SrCa2MoO6 (P21/c, no. 14); DFT-r2SCAN (remark: has imaginary modes); largest imaginary phonon frequency: -67 cm^-1; phonon cutoff frequency: 778 cm^-1
Cd2Si2AsP3 (C2, no. 5); r²SCAN+SOC; largest principal value of the undoped σ/τ tensor at 900 K: 0.00048 ×10¹⁸ per Ω m s; undoped electrical conductivity over relaxation time along the second principal axis at 900 K: 0.00046 ×10¹⁸ per Ω m s; σ/τ (no doping, third principal direction, T = 900 K): 0.00037 ×10¹⁸ per Ω m s
SrNiSn3 (I4mm, no. 107); DFT-r2SCAN; Tc assuming an effective Coulomb repulsion μ* of 0.10: 0.13 K; Tc assuming an effective Coulomb repulsion μ* of 0.16: 0.00 K
SrSc2O4 (Pnma, no. 62), electrons as charge carriers; r²SCAN+SOC; S at carrier concentration 1e+18 cm⁻³ and T = 300 K: -492 μV/K; S at carrier concentration 1e+19 cm⁻³ and T = 300 K: -296 μV/K; S at carrier concentration 1e+20 cm⁻³ and T = 300 K: -123 μV/K; S at carrier concentration 1e+21 cm⁻³ and T = 300 K: -32 μV/K